Calculations on a surface O atom (bonded to Mo of the adsorbate; 4.5 Å above the adsorbate-free surface's top heavy atom) beside reacted MoF6 (split into F5MoO (with O from the slab, on Zn) and F (on Zn)) on bare wurtzite ZnO(10-10) (coverage 0.75 per nm²) with r2SCAN ΔSCF on r2SCAN+rVV10 geometries (remark: its lab check passed, but had no case like this; other products may be lower; less sure, as electrons probably drifted into a level that the hole pulls down) yield a core-level O 1s binding energy (from the vacuum level of the adsorbate-free surface, calibrated to one measured line) of 537.28 eV, a core-level O 1s binding-energy shift (relative to the substrate's own line) of 1.81 eV and a final-state (screening) part of the O 1s shift (relative to the substrate's own line) of 0.47 eV.